First-principles data

Within HSE06, ordered Cs2SeTe0.5S1.5 in No. 1 is found to have a heat of formation of -0.87 eV per atom.
Within HSE06, Pt2Pd4In in C2/m (remark: doubtful: it includes the strain energy of another functional's geometry) is found to have a heat of formation of -0.39 eV per atom.
Zn3SnSe4 in I-42m was studied in PET-OMAD-S (machine-learned potential), where its heat of formation equals -0.48 eV per atom.
Sn2AgLa8 in No. 12 was studied in PBEsol, where its heat of formation equals -0.36 eV per atom.
Within LDA, Hf3Ba2O8 in No. 12 (remark: doubtful: it includes the strain energy of another functional's geometry) is found to have a heat of formation of -3.63 eV per atom.
Within MS-B86bl, ordered Cs1.5K0.5H2SSe in No. 1 is found to have a heat of formation of -0.75 eV per atom.
SnAl2LaSi in No. 63 was studied in HSE06, where its heat of formation equals -0.30 eV per atom.
Within HSE06, ordered Cd0.5Zn0.5Si0.5Ge0.5As2 in No. 82 is found to have a heat of formation of -0.22 eV per atom.